trigonal rubidium erbium magnesium chloride RbErMgCl6 (#163) by r2SCAN+rVV10 → splitting of the top two valence bands 0.00 eV
monoclinic Cs2NiP2S6 (#14) by r2SCAN+rVV10 → magnetization M 0.00 μB/atom
TaNbNi (Ima2) by r²SCAN (remark: metallic, and in good metals electrons carry most of the heat) → electronic thermal conductivity from the Wiedemann–Franz law at room temperature 14 W/m·K, ratio of bulk to shear moduli (K/G) 2.68, v_l 5.24 km/s, speed of sound (transverse waves) 2.62 km/s, average elastic wave velocity v_m 2.94 km/s, Debye temperature 350 K, minimum lattice thermal conductivity 0.94 W/m·K
Tl2MgF8 (C2/m) by r²SCAN → splitting of the top two valence bands 0.06 eV
Ti2ON2 (P1) by r²SCAN → CBM effective mass 0.92 m_0
C6H3ClN2O4 (P212121) by r2SCAN+rVV10 shifted to the HSE06 gap → n(0) 1.84, electronic contribution to the dielectric constant 3.39, RI at 589 nm 1.92, long-wavelength Δn 0.108, birefringence at a wavelength of 589 nm 0.128, Abbe number (ν_d) 14
tetragonal Zr-Nb-Mn compound ZrNbMn2 (#139) by r²SCAN → magnetization M 0.00 μB/atom
orthorhombic Ca-La-Pd-Al compound CaLaPd2Al4 (#38) by r²SCAN (remark: metallic, and in good metals electrons carry most of the heat) → ratio of bulk to shear moduli (K/G) 2.05, v_l 4.81 km/s, speed of sound (transverse waves) 2.61 km/s, average elastic wave velocity v_m 2.92 km/s, Debye temperature 315 K, minimum lattice thermal conductivity 0.74 W/m·K
orthorhombic magnesium aluminum chromium oxide Mg14AlCrO16 (#47) by HSE06 → calculated E_gap 0.80 eV
tetragonal strontium manganese iridium germanide Sr2MnIr3Ge4 (#115) by r²SCAN → Mn quadrupolar coupling constant C_Q (absolute value) 25.3 MHz, highest Mn NQR frequency 7.60 MHz
YRh3Si2 (P6/mmm) by r²SCAN → stiffness coefficient c11 328 GPa, stiffness coefficient c12 86.3 GPa, stiffness coefficient c13 129 GPa, stiffness coefficient c33 389 GPa, stiffness coefficient c44 99.4 GPa
tetragonal La-Ir-In-Sn compound La2Ir4InSn3 (#115) by r²SCAN → In quadrupolar coupling constant C_Q (absolute value) 79.1 MHz, highest In NQR frequency 13.2 MHz